Computed values

When Bi2O3 (P21/c) is measured, the formation enthalpy is -138 kcal/mol (298 K). We ran DFT-r2SCAN on bismuth oxide [Pc, #7] and found that its formation energy from the elements is -1.2 eV/atom.

When Fe$_2$Ga$_3$Al$_5$ [Pc, #7] is calculated with DFT-r2SCAN, the formation energy from the elements is 0.0 eV/atom.

We ran r2SCAN+rVV10 on MgSn$_2$Sb$_2$ [P6$_3$/mmc, #194] and found that its formation energy from the elements is -0.1 eV/atom.

When Lu2NiO5 [P-1] is calculated with r2SCAN+U, the formation energy from the elements is -2.6 eV/atom.